Computed values

Q: What does r2SCAN+rVV10 give for C₁₀H₁₄MnN₈O₂ in P1̄?
A: The O NQCC (absolute value) is 7.45 MHz and the highest-frequency O NQR line is 2.08 MHz.

Task: estimate the r2SCAN meta-GGA result for Zr3Ir2In3 in P-62m.
Answer: In NQCC (absolute value) 178 MHz and highest-frequency In NQR line 29.1 MHz

Task: estimate the r2SCAN meta-GGA result for Ti₂PdCu₃Al₂ in P4̄m2.
Answer: Pd NQCC (absolute value) 13.8 MHz, highest-frequency Pd NQR line 4.15 MHz, aluminum electric field gradient (Vzz) -0.40 ×10²¹ V/m², (Vxx − Vyy)/Vzz at the Al site 0.76, Al NQCC (absolute value) 1.42 MHz and highest-frequency Al NQR line 0.390 MHz

Q: What does r2SCAN meta-GGA give for Cs₂CaPd₃F₁₂ in R3̄m?
A: The Ca NQCC (absolute value) is 3.84 MHz and the highest-frequency Ca NQR line is 0.821 MHz.

Task: estimate the r2SCAN+rVV10 result for C11H10ClNO3 in P21.
Answer: Cl NQCC (absolute value) 68.2 MHz and highest-frequency Cl NQR line 34.2 MHz

Task: estimate the r2SCAN+U result for Li₄V₂OF₇ in Cm.
Answer: O NQCC (absolute value) 2.07 MHz and highest-frequency O NQR line 0.556 MHz

Q: What does r2SCAN meta-GGA give for Ru₂GaAs in P4/mmm?
A: The Ga NQCC (absolute value) is 2.97 MHz, the highest-frequency Ga NQR line is 1.48 MHz, the arsenic electric field gradient (Vzz) is 1.73 ×10²¹ V/m², the (Vxx − Vyy)/Vzz at the As site is 0.00, the As NQCC (absolute value) is 13.0 MHz and the highest-frequency As NQR line is 6.49 MHz.

Task: estimate the r2SCAN+rVV10 result for C₂₄H₁₈CuN₈O₂ in P1̄.
Answer: O NQCC (absolute value) 11.1 MHz and highest-frequency O NQR line 3.29 MHz

Task: estimate the r2SCAN+rVV10 result for La₄ZrP₅ in I4.
Answer: Zr NQCC (absolute value) 35.2 MHz and highest-frequency Zr NQR line 10.6 MHz

Q: What does r2SCAN meta-GGA give for K₃Nb₃O₆(BO₃)₂ in P31m?
A: The Nb NQCC (absolute value) is 20.4 MHz, the highest-frequency Nb NQR line is 3.40 MHz, the boron electric field gradient (Vzz) is 2.42 ×10²¹ V/m², the (Vxx − Vyy)/Vzz at the B site is 0.00, the B NQCC (absolute value) is 2.38 MHz and the highest-frequency B NQR line is 1.19 MHz.

Q: What does r2SCAN+rVV10 give for NbMo₂Te₆ in C2/m?
A: The Mo NQCC (absolute value) is 3.81 MHz and the highest-frequency Mo NQR line is 1.14 MHz.

Q: What does r2SCAN meta-GGA give for Hf₂TiIr₃ in Immm?
A: The Ti NQCC (absolute value) is 12.0 MHz and the highest-frequency Ti NQR line is 2.40 MHz.